* a-InGaZnO$_4$, O atom (bonded to 2 In, 1 Ga and 1 Zn; to 1 In, 1 Ga and 1 Zn without the defect; 2.54 Å from the defect) at interstitial H (charge -1; as H on metal; nearest metals Zn at 1.6 Å, Zn at 1.7 Å, In at 3.2 Å, In at 3.2 Å and Ga at 3.3 Å): DFT-r2SCAN (remark: such values missed their lab check; a learned potential made the glass; usually not the lowest form at this charge) NQCC C_Q for ¹⁷O -2.28 MHz, electric field gradient asymmetry parameter 0.63